MoCl4···(CH3)3CNH2 reactant complex on the gas-phase protonolysis pathway to Mo((CH3)3CNH)Cl3 + HCl, triplet
functional: ωB97X-D3(BJ)
d(H–Cl) for the bond formed by the reaction: 2.61 Å
MBO of the H–Cl bond that forms in the reaction: 0.00

activated complex of the gas-phase reaction in which SiH4 silylates PtCl2(CO)2 to yield Pt(SiH3)Cl(CO)2 and HCl, singlet path, step 1 of 2
functional: ωB97X-D3(BJ)
d(H–Cl) for the bond formed by the reaction: 2.83 Å
MBO of the H–Cl bond that forms in the reaction: 0.00

encounter complex in the gas-phase silyl-transfer reaction between CoCl2 and SiH4 yielding Co(SiH3)Cl and HCl, quartet
functional: ωB97X-D3(BJ)
d(H–Cl) for the bond formed by the reaction: 3.12 Å
MBO of the H–Cl bond that forms in the reaction: 0.00

the transition state of the gas-phase addition OsO4 + HCl → OsO3(OH)Cl, singlet path
functional: ωB97X-D3(BJ)
length of the H-Cl bond being cleaved: 1.60 Å
Mayer bond order for the H-Cl bond being cleaved: 0.47
Os-Cl distance (forming bond): 2.74 Å
forming-bond Os-Cl Mayer BO: 0.45
H-O distance (forming bond): 1.17 Å
forming-bond H-O Mayer BO: 0.50

pre-reaction complex of the gas-phase protolysis TaCl5 + HCOOH → Ta(HCOO)Cl4 + HCl, singlet
functional: ωB97X-D3(BJ)
d(H–Cl) for the bond formed by the reaction: 2.08 Å
MBO of the H–Cl bond that forms in the reaction: 0.14

post-reactive complex for ZrCl4 + SiHCl3 → Zr(SiCl3)Cl3 + HCl (silylation, gas phase), singlet
functional: ωB97X-D3(BJ)
d(H–Cl) for the bond formed by the reaction: 1.30 Å
MBO of the H–Cl bond that forms in the reaction: 0.89

transition state of the gas-phase protolysis Co(tmeda)Cl2 + HI → Co(tmeda)ClI + HCl, quartet path; tmeda: tetramethylethylenediamine
functional: ωB97X-D3(BJ)
H-Cl distance (forming bond): 1.62 Å
forming-bond H-Cl Mayer BO: 0.37

MoCl5···HN(CH3)2 reactant complex on the gas-phase protonolysis pathway to Mo(N(CH3)2)Cl4 + HCl, doublet
functional: ωB97X-D3(BJ)
d(H–Cl) for the bond formed by the reaction: 2.51 Å
MBO of the H–Cl bond that forms in the reaction: 0.00

activated complex of the gas-phase reaction in which SiH4 silylates TaCl5 to yield Ta(SiH3)Cl4 and HCl, singlet path
functional: ωB97X-D3(BJ)
H-Cl distance (forming bond): 1.36 Å
forming-bond H-Cl Mayer BO: 0.72

transition state of the gas-phase reaction HfCp2Cl2 + Si(OH)(NH2)3 → Hf(OSi(NH2)3)Cp2Cl + HCl, singlet path; second reactant: a molecular model of a silanol on nitride; surface modeled: silicon nitride
functional: ωB97X-D3(BJ)
H-Cl distance (forming bond): 1.73 Å
forming-bond H-Cl Mayer BO: 0.36

pre-reaction complex of the gas-phase protolysis PtCl2(CO)2 + CH3OH → Pt(CH3O)Cl(CO)2 + HCl, singlet
functional: ωB97X-D3(BJ)
d(H–Cl) for the bond formed by the reaction: 2.51 Å
MBO of the H–Cl bond that forms in the reaction: 0.05

encounter complex in the gas-phase silyl-transfer reaction between ScCl3 and SiHCl3 yielding Sc(SiCl3)Cl2 and HCl, singlet
functional: ωB97X-D3(BJ)
d(H–Cl) for the bond formed by the reaction: 3.03 Å
MBO of the H–Cl bond that forms in the reaction: 0.00

gas-phase conversion of CrO2Cl2 to CrO2(SiH3)Cl via silylation by SiH4 with release of HCl
functional: ωB97X-D3(BJ)
length of the newly formed H–Cl bond in the second product: 1.28 Å
MBO of the newly formed H–Cl bond in product 2: 0.99

transition state of the gas-phase reaction HfCpCl3 + Si(OH)(NH2)3 → Hf(OSi(NH2)3)CpCl2 + HCl, singlet path; second reactant: a molecular model of a silanol on nitride; surface modeled: silicon nitride
functional: ωB97X-D3(BJ)
remark: another of the model's groups binds in the highest saddle, which may lie too low
H-Cl distance (forming bond): 1.37 Å
forming-bond H-Cl Mayer BO: 0.77

the transition state of the gas-phase protolysis TiCl4 + N2H4 → Ti(NH2NH)Cl3 + HCl, singlet path
functional: ωB97X-D3(BJ)
H-Cl distance (forming bond): 1.75 Å
forming-bond H-Cl Mayer BO: 0.40

reactant-side complex on the gas-phase pathway from MoCl5 + SiF(OH)(OSiH3)2 to Mo(OSiF(OSiH3)2)Cl4 + HCl, doublet; second reactant: a molecular model of a silanol beside a fluoride; surface modeled: silica
functional: ωB97X-D3(BJ)
d(H–Cl) for the bond formed by the reaction: 2.78 Å
MBO of the H–Cl bond that forms in the reaction: 0.00